Simulation summary

Compound	Space group	Case	Method	Remark	Result
ordered Sc0.5Al0.5N(010) surface	Pna21, no. 33	6.8-Å-thick slab	r2SCAN	-	mean distance to the nearest neighbour 1.883 Å; distance between the film's outermost nuclei 5.232 Å; shortest distance between two atoms 1.798 Å
GaAl3PSb3(010) surface	Cm, no. 8	10.6-Å-thick slab	PET-MAD-S 1.6 (machine-learned potential)	-	surface energy 0.63 J/m2
Ta2Nb2CuAgAl10	I4/mmm, no. 139	v_Nb[0], 32-atom host supercell	PBE	-	mean outward shift of the defect site's first shell of neighbours 0.076 Å; largest shift of a host atom 0.643 Å
TiCuAl3	P3m1, no. 156	-	PBEsol	without LO-TO splitting	top optical phonon 367 cm-1
HfMoN2	P-6m2	(11-20) surface, 8.8 Å film	PBE	doubtful: it includes the strain energy of another functional's geometry	surface energy 2.14 J/m2
Nd2SbO2(101) surface	I4/mmm, no. 139	3.8-Å-thick slab	PBE	-	net moment 1.17 μB/atom
Ga2AlN3	Cm, no. 8	C_N (site 4 of 6), with 5.56% carbon	PBE	-	lattice constant a 11.79 Å; lattice constant b 3.188 Å; lattice constant c 7.592 Å; mean distance from the doped site to its 4 nearest neighbours 1.972 Å; change in volume per atom 0.746 %
LiSrN	P42/mmc, no. 131	N_i[0], 24-atom host supercell, chemical potentials taken from the elemental phases	PBE+D3	doubtful: it includes the strain energy of another functional's geometry	defect formation energy 0.57 eV